First-principles data

With DFT-r2SCAN, we obtain for V substituting for Nb in a sheet of NbS2 (1 in 12) a density of states N(E) averaged over approximately EF ± 0.4 eV of 0.457 states/eV per atom, a spin polarisation near the Fermi level of 3.95 %, a total magnetization of the cell of 2.662 μ_B and a highest spin magnetic moment among all atomic sites of 1.549 μ_B.
With DFT (LDA), we obtain for a freestanding sheet of ordered GeSe₀.₅Te₀.₅ (space group Pmc2₁, orthorhombic) (2-layer-thick film) (remark: doubtful: the cells may differ in a second way, such as a distortion that only some of them made, so their differences needn't come from the stated change) an ionisation energy of 4.6 eV.
Calculations on CaZn (space group P6₃/mmc, hexagonal) with optPBE-vdW (remark: doubtful: it relaxed to a cell whose proportions differ from the given one's by over 8%) yield a density of states N(E) averaged over approximately EF ± 0.4 eV of 0.772 states/eV per atom.
Calculations on zinc blende BePo (space group F-43m, cubic) with PET-MAD-S 1.6 (machine-learned potential) yield a longitudinal sound velocity vl (polycrystalline) of 3.539 km s⁻¹, an aggregate shear-wave velocity VS of 2.112 km s⁻¹ and a θD from elastic constants of 237.9 K.
Calculations on V₅Ge(010) (space group Cmmm, orthorhombic) (film 12.2 angstroms in thickness) with optB88-vdW yield a density of states N(E) averaged over approximately EF ± 0.2 eV of 1.233 states/eV per atom.
Calculations on Seᵢ[0] in PdTeSe (space group P2₁/m, monoclinic) (48-atom simulation cell) with HSE03 yield a density of states N(E) averaged over approximately EF ± 0.4 eV of 0.408 states/eV per atom.
With PET-OMAD-S (machine-learned potential), we obtain for Ba₂Pt₄Cu₅Au (space group Cmmm, orthorhombic) a formation energy from the elements of -0.3 eV per atom.
Calculations on NiAgCu₂ (space group R3m, rhombohedral) with DFT-PBEsol yield an elastic tensor component C33 of 262.8 GPa, an elastic tensor component C44 of 42.26 GPa, a Poisson's ratio from the Hill-averaged bulk and shear moduli of 0.356, a longitudinal sound velocity vl (polycrystalline) of 4.879 km s⁻¹, an aggregate shear-wave velocity VS of 2.305 km s⁻¹ and a θD from elastic constants of 332.5 K.
Calculations on Fe5Co6Ga (space group Immm) with SevenNet-l3i5 (machine-learned potential) yield an average volume per atom of 11 Å3/atom.
With HSEsol, we obtain for LaNbO₄(010) (space group Cmc2₁, orthorhombic) (film 14.6 angstroms in thickness) (remark: doubtful: it includes the strain energy of another functional's geometry) a surface energy γ of 0.7 J/m2.
With MS1, we obtain for InGaTe₃(001) (space group P2₁/c, monoclinic) (film 11.0 angstroms in thickness) (remark: doubtful: it includes the strain energy of another functional's geometry) a surface energy γ of 0.3 J/m2.
Calculations on Ti3Co2Ga3 (space group P-62m) with PET-OMat-S (machine-learned potential) yield an elastic tensor component C44 of 91.94 GPa, a Poisson's ratio from the Hill-averaged bulk and shear moduli of 0.265, a longitudinal sound velocity vl (polycrystalline) of 5.795 km s⁻¹, an aggregate shear-wave velocity VS of 3.275 km s⁻¹ and a θD from elastic constants of 444.8 K.
Calculations on Pb_{Sb} (site 2 of 2) in Ba₃Sb₂O (space group Pbam, orthorhombic) (1 of 16 replaced) with DFT-r2SCAN (remark: doubtful) yield an energy of substitution of 1.3 eV.
Calculations on a neutral Sb vacancy in ScSbO4 (space group I41md) (24-atom cell) with DFT-r2SCAN yield an average outward displacement of the defect's nearest neighbors of 0.138 Å and a largest atomic shift in the host crystal of 0.358 Å.
Calculations on Nb₄AuSiC₂ (space group P-6m2, hexagonal) with DFT-r2SCAN yield a density of states N(E) averaged over approximately EF ± 0.2 eV of 0.493 states/eV per atom.
With DFT-r2SCAN, we obtain for Nb₄Co₅Sb₅ (space group I-4, tetragonal) a length of lattice vector a of 9.274 Å and a cell parameter along the c axis of 5.916 Å.
Calculations on Sc2InN3 (space group Cmcm) with PET-OMAD-S+D3(BJ) (machine-learned potential) yield an average volume per atom of 11 Å3/atom.
Calculations on TiNbMo(11-20) (space group P3m1, trigonal) (film 11.2 angstroms in thickness) with optB88-vdW yield a WF of 4.2 eV.
With vdW-DF3-opt2, we obtain for Ge₂Si(100) (space group P2/m, monoclinic) (slab thickness 10.3 Å, H-passivated) an EA of 3.7 eV.
With optPBE-vdW, we obtain for Zr₄Zn₃Al(110) (space group P4/mmm, tetragonal) (film 8.6 angstroms in thickness) (remark: doubtful: it includes the strain energy of another functional's geometry) a surface energy γ of 1.6 J/m2.
Calculations on La₆RhSn₂ (space group P-62m, hexagonal) with DFT-PBEsol yield a formation energy from the elements of -0.6 eV per atom.
With DFT-HSE06, we obtain for Zn₃Al₂Te₆ (space group R3, rhombohedral) (remark: doubtful: it includes the strain energy of another functional's geometry) a formation energy from the elements of -0.6 eV per atom.
Calculations on SrCuGe(110) (space group I4₁md, tetragonal) (film 4.6 angstroms in thickness) with DFT-r2SCAN yield a density of states N(E) averaged over approximately EF ± 0.2 eV of 0.423 states/eV per atom.
With DFT-PBEsol, we obtain for Zr₂NiZn₃(10-10) (space group P6₃/mmc, hexagonal) (film 13.2 angstroms in thickness) a WF of 3.8 eV.
Calculations on S_{Te} in Cu₂CdGeSe₃Te (space group Cm, monoclinic) (1 of 4 replaced) with DFT (LDA) (remark: doubtful: it includes the strain energy of another functional's geometry) yield an energy of substitution of -0.8 eV.
Calculations on AgCu₃(001) (space group P4/nmm, tetragonal) (film 13.7 angstroms in thickness) with EAM (force field) yield a surface energy γ of 0.9 J/m2.
With DFT-HSE06, we obtain for Ni_{Ag} in alpha′-Ag₃In (8.33% Ni-doped) a density of states N(E) averaged over approximately EF ± 0.4 eV of 0.279 states/eV per atom.
With DFT (LDA), we obtain for Ti2Ga (space group I4/mmm) a density of states N(E) averaged over approximately EF ± 0.4 eV of 0.860 states/eV per atom.
With DFT-HSE06, we obtain for ScNi₂Cu₄(101) (space group I4/mmm, tetragonal) (film 7.4 angstroms in thickness) a WF of 4.5 eV.
Calculations on Au_{Al} in Ti₃AlC₂ MAX phase (25% Au-doped) with DFT-PBEsol yield a density of states N(E) averaged over approximately EF ± 0.4 eV of 0.377 states/eV per atom.
With TM, we obtain for Mg₂HgHf₃Ti₃Ag₃ (space group Cmm2, orthorhombic) a density of states N(E) averaged over approximately EF ± 0.4 eV of 0.625 states/eV per atom and a mixing energy relative to MgHfTiAg and HgHfTiAg in the P4mm structure of -18.51 meV/atom.
With DFT-PBEsol, we obtain for Cu_{Se}[0] in Sr₂Cu₂SSeF₂ (space group P4mm, tetragonal) (32-atom simulation cell) a highest spin magnetic moment among all atomic sites of 0.065 μ_B.